First-principles data

compound & space group & system & method & remark & result \\
\hline
N on Si's site near the interface of SiO2 on Si0.75Ge0.25(001) strained to Si & - & distance from interface 1 into the Si$_{0.75}$Ge$_{0.25}$: 8.1 Å & TASK & one site in one model; shallow levels aren't counted & stable charge with the Fermi level at the VBM of Si0.75Ge0.25 0.00 e; stable charge with the Fermi level at the CBM of Si0.75Ge0.25 -1 e \\
clean Ge(100)-p(2×2) with buckled dimers & - & Cl atom (bonded to Ge of the surface) of reacted PCl3 (split into Cl2P (on Ge) and Cl (on Ge)), at a coverage of 0.78/nm² & HSE06 ΔSCF on r²SCAN+rVV10 geometries & not checked against measurements; other products may be lower & core-level Cl 2p3/2 binding-energy shift (relative to Cl bonded to P in gaseous PCl3) -3.34 eV \\
MgO & - & Sc-for-Mg substitution neighboring a Na-for-Mg substitution, most favourable atomic arrangement for each defect charge & r2SCAN & not checked against measurements & relaxation volume (charge 0) 8.3 Å³; slope of the formation energy with tensile biaxial strain in the (001) plane (charge 0, minimum over orientations) -123 meV/%; slope of the formation energy with tensile biaxial strain in the (001) plane (charge 0, maximum over orientations) -113 meV/%; slope of the formation energy with tensile strain under uniaxial stress along [110] (charge 0, minimum over orientations) -58 meV/%; slope of the formation energy with tensile strain under uniaxial stress along [110] (charge 0, maximum over orientations) -53 meV/% \\
Mo(110) (clean surface) & - & O atom (bonded to C) of intact adsorbed Co(CO)3(NO), at a coverage of 0.89/nm² & r²SCAN+rVV10 & - & bond length O-C 1.14 Å; height above the adsorbate-free surface's top heavy atom 4.9 Å \\
cation-codoped polar orthorhombic HfO$_{2}$ containing La (3.12% of cation sites) and V (3.12% of cation sites) & - & relaxed lattice parameters and positions (zero stress), one Hf$_{30}$LaVO$_{64}$ SQS, no configurational averaging & PBEsol & not checked against measurements & mean optical permittivity 5.28 \\
zinc-blende SiC & - & Mn-for-Si substitution, N↑ − N↓ equivalent to 2 μB at q = +1 and 3 μB at q = 0 & HSE06 & the carrier changes its orbital on the way; such barriers missed their lab check, and real ones can be far lower & Marcus capture barrier (electron capture at charge +1) 0.34 eV; classical capture barrier from the configuration-coordinate curves (hole capture at charge 0) 0.64 eV; Marcus capture barrier (hole capture at charge 0) 0.40 eV \\
lanthanum-doped ZrO$_{2}$, antipolar orthorhombic phase (Pbca), 6.25% of cation sites doped, 1.56% of oxygen sites vacant as compensation & - & polar-phase (001) in-plane lattice, ε$_{∥}$ = -2%, this phase in its lowest-energy epitaxial orientation, single quasirandom Zr$_{30}$La$_{2}$O$_{63}$ supercell & r²SCAN+rVV10 & - & effective coordination number of La 6.5; mean bond length of La 2.392 Å; effective coordination number of Zr 6.7; mean bond length of Zr 2.147 Å; effective coordination number of O 3.3; mean bond length of O 2.151 Å \\
reaction Ir(hfac)(CO)2* + O* → Ir(CO)2* + CF3C(O)2CHC(CF3)O* on Ir(100) & - & hfac: hexafluoroacetylacetonate & harmonic transition-state theory on RPBE//rev-vdW-DF2 & only an estimate, as no saddle converged & log10 of the forward rate constant in s⁻¹ (200 °C, per site at unit coverages) -4.3; log10 of the forward rate constant in s⁻¹ (300 °C, per site at unit coverages) -1.3; log10 of the forward rate constant in s⁻¹ (400 °C, per site at unit coverages) 0.8; log10 of the backward rate constant in s⁻¹ (300 °C, per site at unit coverages) -1.8 \\
zinc at the Σ19 (331)[1$\bar{1}$0] symmetric tilt grain boundary in fcc copper & - & Cu-site substitution, solute areal density 0.9 nm⁻² & PBEsol + Landauer transport & the same calculation in r2SCAN missed its lab check on pure metals' clean boundaries; may not be converged & specific resistance added to the clean boundary's 0 fΩ m²; specific resistance 0.252 fΩ m²; mean electron reflection probability 22.6 %; Landauer conductance per area 0.8963 ×10¹⁵ S/m² \\
interstitial C near the interface of nitrided SiO$_{2}$ on 4H-SiC(11$\bar{2}$0) & - & 0.9 Å into the 4H-SiC from interface 2, bonded to 1 O at charge +2, bonded to 1 N + 3 Si at charge -2 & HSE06 & one site in one model; not converged with the cell's size; its depth differs with its charge; this method missed its lab check & transition level above valence band of 4H-SiC (+2/+1) 0.42 eV; transition level below conduction band of 4H-SiC (+2/+1) 2.72 eV; transition level above valence band of amorphous SiO2 (+2/+1) 3.01 eV; transition level below conduction band of amorphous SiO2 (+2/+1) 4.46 eV \\
2H-stacked MoSe$_{2}$ (P63/mmc) in which iodine substitutes for 2.08% of the selenium atoms (impurity density 6.7×10²⁰ cm⁻³) & - & layered bulk, periodic dopants (q = 0), undoped r2SCAN+rVV10 cell, w/o SOC & HSE06 on r²SCAN+rVV10 geometries & not checked against measurements; unreliable, as the coarse k-mesh may polarize the carriers falsely; its carriers are neither clearly free nor bound & spin splitting of the valence band edge (minority minus majority) 0.046 eV \\
the gas-phase reaction [CaMe2]2 → 2 CaMe2 & - & - & a collision-limit estimate on CCSD(T)//PBE0-D3(BJ) & not checked against measurements & log10 of an upper bound on the high-pressure rate constant in s⁻¹ (200 °C) -5.1; log10 of an upper bound on the high-pressure rate constant in s⁻¹ (300 °C) -0.9; log10 of an upper bound on the high-pressure rate constant in s⁻¹ (400 °C) 2.1 \\
gaseous Re(SiCl3)Cl4 & - & - & ωB97M-V//ωB97X-D3(BJ) & the singlet is spin-contaminated, so the true gap may be twice this; strong spin-orbit coupling is left out & energy of the singlet relative to the triplet 31.0 kJ/mol \\
gaseous SrCp2 & - & name: bis(cyclopentadienyl)strontium & G0W0@ωB97X-D3(BJ)//ωB97X-D3(BJ) & - & binding energy of occupied level 1 (counted from the highest, with levels of like energy grouped) 8.1 eV \\
Zr monomer at a B step, the kind with triangular microfacets, on Zr(0001) & - & - & PBEsol & - & distance to the nearest Zr atom (at the step's foot) 2.73 Å; magnitude of its Hirshfeld spin moment (at the step's foot) 0.00 μB \\
amorphous Ga-Zn oxide (Ga:Zn = 1:1) & - & O atom (of a hydroxyl; neighbours Zn at 2.00 Å (which has 5 O), Zn at 2.03 Å (4 O), Zn at 2.04 Å (3 O); H at 0.996 Å; 1.0 Å from the defect) at interstitial H (charge -1; as a hydroxyl; nearest metals Zn at 2.2 Å, Ga at 2.5 Å, Zn at 2.5 Å, Zn at 2.7 Å and Ga at 3.0 Å) & LAK on r²SCAN geometries & such values missed their lab check; a learned potential made the glass; metals trap two of the electrons & quadrupole coupling C_Q of ¹⁷O -4.12 MHz; field-gradient asymmetry η 0.76 \\
an O vacancy with 2 N in place of 2 O beside it near the interface of amorphous SiO2 on amorphous InGaZnO4 (model 2) & - & 1.3 Å into the amorphous InGaZnO4 from interface 2 & HISS & one site in one model; a lower structure may be missing; the defect moves or rebonds away from this site; includes a wider rearrangement of the stack; an unsure charge correction; not checked against measurements & passivation reaction energy (negative if exothermic) exchanging atoms with N2 molecules and O2 molecules (Fermi level at mid-gap of amorphous InGaZnO4) 6.39 eV \\
gas-phase formation of IrH$_{2}$F$_{4}$ and AlH$_{2}$F from IrHF$_{5}$ and AlH$_{3}$ via ligand exchange & - & - & ωB97X-D3(BJ) & - & transition-state entropy at 298 K and 1 bar (relative to the separated reactants, quartet path, step 1 of 2) -137.1 J/(mol K); zero-point contribution to the transition-state enthalpy (relative to the separated reactants, quartet path, step 1 of 2) -2.1 kJ/mol \\
reaction SiH3CH3* → CH3* + SiH3* on Ni-terminated δ-Ni2Si(100) (axes b < a < c) precovered with 5.7 CO per nm² & - & supercell area of 1.05 nm² & optB88-vdW//rev-vdW-DF2 & the same calculation in rev-vdW-DF2 missed its lab check on clean surfaces' barriers; the layer rearranges into a higher form than its reference, and a lower one may exist; only an estimate, as no saddle converged & activation barrier from the adsorbed reactant 1.91 eV; reverse activation barrier from the separately adsorbed products 1.51 eV; energy of the transition state relative to the gas-phase reactant 0.57 eV \\
MgF$_{2}$(110) & - & ligand transfer F* + SiCl3(CH3) → Cl* + SiFCl2(CH3), which hands Cl to a top Mg atom (originally bonded to 5 F), 1.58 nm² supercell & transition-state theory on RPBE//r²SCAN+rVV10 & r2SCAN+rVV10 missed its lab check on barriers & log10 of the rate of crossing the barrier in s⁻¹ (from the gas at 1 Torr, per free site, 150 °C) -12.0; log10 of the rate of crossing the barrier in s⁻¹ (from the gas at 1 Torr, per free site, 250 °C) -9.6; log10 of the rate of crossing the barrier in s⁻¹ (from the gas at 1 Torr, per free site, 350 °C) -8.0 \\
an NbOI2-type monolayer of NbOCl2 & - & at -2% biaxial strain, relaxed from a polar start & PBEsol with spin-orbit coupling & not checked against measurements; it has no polar well & calculated band gap 0.64 eV \\
In-Ga-Zn oxide (amorphous, 2:1:1 metal atomic ratio) & - & In atom (with a share of the trapped electrons; neighbours O at 2.13, 2.19, 2.20, 2.27 and 2.37 Å; nearest metal In at 2.87 Å; 1.84 Å from the defect) at an O vacancy with one H 2.6 Å away (charge -1; as H on metal; the missing O was bonded to 3 In; the metals nearest to the vacant site are In at 1.7 Å, In at 1.8 Å, In at 2.3 Å, In at 3.1 Å and Ga at 3.4 Å) & r2SCAN & a learned potential made the glass; it may ionize in a larger cell; metals trap two of the electrons, and in HSE06 such forms are almost never as stable as charge +1 & gain of s electrons in the atom's sphere (relative to the same atom without the defect) 0.06 \\
cubic AlRu & Pm$\bar{3}$m & Ir-for-Ru substitution & optB86b-vdW on r²SCAN geometries & not checked against measurements & solution energy (against bulk Ir and bulk Ru) -0.86 eV \\
hexagonal La$_{2}$O$_{3}$ & - & H interstitial neighboring a Si-for-La substitution, charge 0, Cs symmetry, local vibrational mode: the 4th highest of 7 & r2SCAN & its lab check passed, but had no case like this & isotope shift of the harmonic wavenumber (³⁰Si in place of ²⁸Si at the defect's Si) -13.9 cm-1 \\
In-Ga-Zn oxide (amorphous, 1:3:6 metal atomic ratio) & - & 7 In atoms, no defects, quench #5 & r2SCAN & such values missed their lab check, which had only other elements; a learned potential made the glass & mean size of the quadrupole coupling C_Q of ¹¹⁵In (over all) 205 MHz; mean size of the quadrupole coupling C_Q of ¹¹⁵In (over the 3 bonded to 5 O) 206 MHz; mean size of the quadrupole coupling C_Q of ¹¹⁵In (over the 4 bonded to 6 O) 205 MHz \\
cubic ordered Mg$_{0.75}$Cd$_{0.25}$Te & P$\bar{4}$3m & P-for-Cd substitution, ordered phase of the alloy & HSE06 & spin-orbit coupling matters here, and is left out; a charge may not be stable; the host's gap may be too narrow & transition level above valence band (+2/+1) 0.22 eV; transition level below conduction band (+2/+1) 2.53 eV; transition level above valence band (+1/0) 1.51 eV; transition level below conduction band (+1/0) 1.24 eV; transition level above valence band (0/-1) 1.52 eV; transition level below conduction band (0/-1) 1.24 eV \\
Si-C bond rupture in the SiF$_{3}$-C$_{2}$H$_{5}$ model cluster by OH⁻(aq), representing a pristine or plasma-processed low-k film & - & with 3 extra explicit water molecules and 1 M etchant, via an associative route other than the lowest route identified & PBE0-D3(BJ)/SMD//B3LYP-D4 & this method missed its lab check & Gibbs energy barrier at 25 °C (largest rise from the reactants or any minimum reached first) 142.2 kJ/mol \\
hydroxylated α-Al2O3(0001), with 15.3 bridging OH per nm² & - & reaction O-Ta(NtBu)(NEt2)2* + H2O → O-Ta(NtBu)(NEt2)(OH)* + HNEt2 (co-reactant's ligand exchange; following O-H* + Ta(NtBu)(NEt2)3 → O-Ta(NtBu)(NEt2)2* + HNEt2; the grafted Ta is bonded to one O and two OH of the surface), 1.37 nm² cell & transition-state theory on rev-vdW-DF2//r²SCAN+rVV10 & r2SCAN+rVV10 missed its lab check on barriers; a higher saddle may lie on the way; a lower path may exist & log10 of the rate of crossing the barrier in s⁻¹ (from the gas at 1 Torr, per free site, 100 °C) -6.0; log10 of the rate of crossing the barrier in s⁻¹ (from the gas at 1 Torr, per free site, 200 °C) -4.4; log10 of the rate of crossing the barrier in s⁻¹ (from the gas at 1 Torr, per free site, 300 °C) -3.3; log10 of the rate of crossing the barrier in s⁻¹ (from the gas at 1 Torr, per free site, 400 °C) -2.5; log10 of the rate constant of crossing the barrier in s⁻¹ (from the adsorbed state, 100 °C) -4.2; log10 of the rate constant of crossing the barrier in s⁻¹ (from the adsorbed state, 200 °C) -0.7 \\
In-Ga-Zn oxide (amorphous, 3:1:2 metal atomic ratio) & - & In atom (bonded to 6 O; 2.59 Å from the defect) at interstitial H (charge -1; as a hydroxyl; nearest metals In at 2.5 Å, In at 2.6 Å, Zn at 2.6 Å, Zn at 2.7 Å and Zn at 2.7 Å) & r2SCAN & not checked against measurements; a learned potential made the glass; metals trap two of the electrons, and in HSE06 such forms are almost never as stable as charge +1; includes a lasting rearrangement of the glass; without the cell's charged background, about 0.2 eV higher per unit of positive charge; with the core hole its sign may differ & initial-state In 1s binding-energy shift (relative to its element's mean in the defect-free film) -0.32 eV; initial-state In 1s binding-energy shift (relative to the same atom without the defect) 0.17 eV \\
the aqueous cleavage of the Si-N bond of Si(OH)3-NH2 (a cluster model of silicon nitride) by HF2⁻ & - & 2 further explicit waters, etchant at 1 mol/L, associative path & ωB97M-V/SMD//B3LYP-D4 & this method missed its lab check & Gibbs energy of the reactant complex relative to the separated reactants (25 °C) 14.4 kJ/mol; Gibbs energy of the first transition state relative to the separated reactants (Si-F forms, 25 °C) 39.4 kJ/mol; Gibbs energy of the intermediate relative to the separated reactants (adduct, 25 °C) -23.8 kJ/mol; Gibbs energy of the second transition state relative to the separated reactants (Si-N breaks, 25 °C) -11.4 kJ/mol; Gibbs energy of the product complex relative to the separated reactants (25 °C) -35.3 kJ/mol \\
reaction Ru(cymene)(chd)* → Ru(cymene)* + chd* on Ru(10-15) precovered with 5.9 O per nm² & - & 1.69 nm² cell, chd: 1,3-cyclohexadiene, cymene: p-cymene & harmonic transition-state theory on r²SCAN+rVV10//rev-vdW-DF2 & the same calculation in rev-vdW-DF2 missed its lab check on clean surfaces' barriers; the layer rearranges into a higher form than its reference, and a lower one may exist; an adsorbate's ring lies on the surface, and has nearly left its metal; an adsorbed state may be short-lived; it may split as it lands; the barrier may be far too high, as the path may not begin at the reactant's lowest pose; the search may have missed a lower arrangement of the layer; may be too fast, as any rise to the separated fragments isn't counted & log10 of the forward rate constant in s⁻¹ (200 °C) 5.5; log10 of the forward rate constant in s⁻¹ (300 °C) 6.9; log10 of the forward rate constant in s⁻¹ (400 °C) 7.9 \\
ZnEt2 adsorbed on bare β-Si3N4(10-10) & - & coverage 0.76 per nm², reacted: split into ZnC2H5 (on N) and C2H5 (on Si), 1 Zn-C bond opened & ωB97M-V//r²SCAN+rVV10 & not checked against measurements; other products may be lower & reactive adsorption energy from the gas (negative if exothermic) -5.29 eV \\